DFT results

Crystal & Symmetry & Case & Functional & Remark & Result \\
\hline
MgLaAgSiGe & C222₁ & - & r²SCAN+SOC & - & E_f -0.54 eV per atom \\
ordered MgMnSi₀.₇₅Ge₀.₂₅ & I4mm & under uniaxial strain of +0.5% in the [110] direction & DFT-r2SCAN & not the ground state; doubtful: the cells may be in different spin or electronic states, so their differences needn't come from the stated change & atomic volume 16.4 Å³ per atom \\
ScBi₃Se₂Te₄ & Pm & - & rVV10 & - & E_f -0.55 eV per atom \\
FeCu₃Si₆N₆ & P-31m & - & vdW-DF-cx & - & DOS within ~0.4 eV of EF 0.708 states/eV per atom \\
K₆B₂Sb₃As & P1 & - & DFT-r2SCAN & - & CBM effective mass 0.71 m_0 \\
Sr₂Bi₂O₇ & Imma & (010) plane strained biaxially by +1% & DFT-r2SCAN & - & theoretical band-gap energy 0.77 eV \\
rutile WO₂ & - & (100) plane strained biaxially by +0.5% & DFT-HSE06 & - & theoretical band-gap energy 0.00 eV \\
Ba₂SrH₃O₃Br₃ & R3 & - & DFT-r2SCAN & - & atomic volume 21.2 Å³ per atom \\
ordered ZnTe₀.₇₅Se₀.₂₅ & P-43m & - & DFT-PBEsol & doubtful & static dielectric constant 11.4 \\
AlCl₃ & R-3 & pressurized to 3 GPa & HSE06+D3 & - & theoretical band-gap energy 6.81 eV \\
Sc2GeS & P63/mmc & - & DFT-PBEsol & - & atomic volume 18.9 Å³ per atom \\
Cu₂BiAlOSe₃ & P1 & - & DFT-PBEsol & doubtful: it relaxed to a cell whose proportions differ from the given one's by over 8% & atomic volume 20.0 Å³ per atom \\